Formula	Theory	Remark	Result
Cu/Au(100), single adatom at a close-packed step	transition-state theory on r2SCAN+rVV10	this method missed its lab check on barriers	per-path rate constant for adatom hopping on the terrace at 25 °C 0.015 s⁻¹; per-path rate constant for adatom hopping on the terrace at 100 °C 12 s⁻¹; per-path rate constant for adatom hopping on the terrace at 250 °C 25000 s⁻¹; per-path rate constant for adatom hopping on the terrace at 400 °C 1.7e+06 s⁻¹
one adsorbed rhodium atom at a step with a triangular microfacet (B type) on the (111) surface of aluminum	transition-state theory on r2SCAN+rVV10	this method missed its lab check on barriers; the adatom is metastable, as it's lower once it enters or rearranges the surface; the prefactor is assumed, and may be tenfold off; only a scale, as the barrier is under 3 kT	per-path rate constant for adatom hopping on the terrace at 400 °C 1.8e+11 s⁻¹
a single Cr adatom at a B step (with a triangular microfacet) of Cu(111)	transition-state theory on PBEsol with r2SCAN+rVV10's prefactor	the same calculation in r2SCAN+rVV10 missed its lab check on barriers; only a scale, as the barrier is under 3 kT	per-path rate constant for adatom hopping on the terrace at 25 °C 5.8e+11 s⁻¹; per-path rate constant for adatom hopping on the terrace at 100 °C 7.1e+11 s⁻¹; per-path rate constant for adatom hopping on the terrace at 250 °C 8.9e+11 s⁻¹; per-path rate constant for adatom hopping on the terrace at 400 °C 1e+12 s⁻¹
Ir/V(110), single adatom at a close-packed step	transition-state theory on PBEsol	the same calculation in r2SCAN+rVV10 missed its lab check on barriers	per-path rate constant for adatom hopping on the terrace at 25 °C 56000 s⁻¹; per-path rate constant for adatom hopping on the terrace at 100 °C 1.7e+06 s⁻¹; per-path rate constant for adatom hopping on the terrace at 250 °C 8.5e+07 s⁻¹; per-path rate constant for adatom hopping on the terrace at 400 °C 7.4e+08 s⁻¹
one adsorbed manganese atom at a step with a triangular microfacet (B type) on the (0001) surface of ruthenium	transition-state theory on PBEsol	the same calculation in r2SCAN+rVV10 missed its lab check on barriers; the search for paths was incomplete; a saddle lies slightly off the traced path	per-path rate constant for adatom hopping on the terrace at 25 °C 8.7e+08 s⁻¹; per-path rate constant for adatom hopping on the terrace at 100 °C 4.3e+09 s⁻¹; per-path rate constant for adatom hopping on the terrace at 250 °C 2.7e+10 s⁻¹; per-path rate constant for adatom hopping on the terrace at 400 °C 7.4e+10 s⁻¹
one adsorbed manganese atom at a step with a triangular microfacet (B type) on the (0001) surface of rhenium	transition-state theory on RPBE with r2SCAN+rVV10's prefactor	the same calculation in r2SCAN+rVV10 missed its lab check on barriers	per-path rate constant for adatom hopping on the terrace at 25 °C 5.7e+10 s⁻¹
one adsorbed ruthenium atom at a step with a triangular microfacet (B type) on the (111) surface of palladium	transition-state theory on PBEsol	the same calculation in r2SCAN+rVV10 missed its lab check on barriers; the adatom is metastable, as it's lower once it enters or rearranges the surface	per-path rate constant for adatom hopping on the terrace at 25 °C 1e+11 s⁻¹
lone Ti adatom at a square-microfaceted A step on Co(0001)	transition-state theory on r2SCAN+rVV10 with RPBE's prefactor	this method missed its lab check on barriers; only a scale, as the barrier is under 3 kT	per-path rate constant for adatom hopping on the terrace at 250 °C 1.6e+11 s⁻¹; per-path rate constant for adatom hopping on the terrace at 400 °C 3e+11 s⁻¹